First-principles data

## Fm-3m Rb2Te(111) on Fd-3m Si(111)
r2SCAN+rVV10 with HSE06 band edges results
VBO (Rb2Te relative to Si): -0.478 eV
CBO (Rb2Te relative to Si): 0.927 eV

## interface between NiSi2 and CdSe(0001)
r2SCAN with HSE06 band edges results
remark: this method failed a lab check: a barrier's change between two contacts on one III–V crystal; this method failed a lab check: a barrier's change between two nitrides or other such compounds on Si or Ge
n-type Schottky barrier height: 0.0151 eV
p-type Schottky barrier height: 1.40 eV

## LaOCl(001) on CsHgF3(100)
r2SCAN+rVV10 with HSE06 band edges results
VBO (LaOCl relative to CsHgF3): 0.820 eV
CBO (LaOCl relative to CsHgF3): 4.09 eV

## BiI3(0001) on Sb2Te3(0001)
r2SCAN+rVV10 with HSE06 band edges results
VBO (BiI3 relative to Sb2Te3): -1.89 eV
CBO (BiI3 relative to Sb2Te3): -0.104 eV

## Os on GaSb(110)
r2SCAN with HSE06 band edges results
remark: this method failed a lab check: a barrier's change between two contacts on one III–V crystal; this method failed a lab check: a barrier's change between two nitrides or other such compounds on Si or Ge
n-type Schottky barrier height: 0.136 eV
p-type Schottky barrier height: 0.401 eV

## Pt3Sn(111) on TiO2(001) (anatase structure)
r2SCAN+rVV10 with HSE06 band edges results
n-type Schottky barrier height: 0.540 eV

## TaC(110) covered by Al3Sc(111)
r2SCAN+rVV10 results
reversible work per unit area to separate the interface into two free surfaces: 3.73 J m⁻²
effective work of adhesion min(W_sep, 2γ_metal): 3.00 J m⁻²
contact angle θ: 0 °
interfacial separation: 1.92 Å

## Al3Nb in contact with amorphous ZrO2
r2SCAN with HSE06 band edges results
remark: a learned potential made the glass; doubtful
p-type Schottky barrier height: 4.18 eV

## Sr(0001) contact to SiO2(110) (I-42d)
r2SCAN+rVV10 with HSE06 band edges results
remark: this method failed a lab check: a barrier's change between two metals on one substrate
n-type Schottky barrier height: 1.39 eV
p-type Schottky barrier height: 6.44 eV

## F-43m AlP(110) on Fm-3m BaF2(111)
r2SCAN+rVV10 with HSE06 band edges results
VBO (AlP relative to BaF2): 5.36 eV
CBO (AlP relative to BaF2): -1.21 eV

## V5Si3(110) deposited on Co2Si(101)
r2SCAN+rVV10 results
work per unit area to separate the interface into two free surfaces: 5.15 J m⁻²
shortest interatomic distance across the interface: 2.23 Å
contact potential: -0.763 eV

## YCuO2(11-22) deposited on Zn2SnO4(001) [spinel (100)]
r2SCAN+rVV10 results
shortest interatomic distance across the interface: 2.10 Å